Pd2NiAu(110) [P4/mmm], 7.9 Å thick / DFT-PBEsol / density of states within about 0.2 eV of the Fermi level 1.355 states/eV per atom / spin polarisation near the Fermi level -70.39 % / largest spin moment on one atom 0.972 μB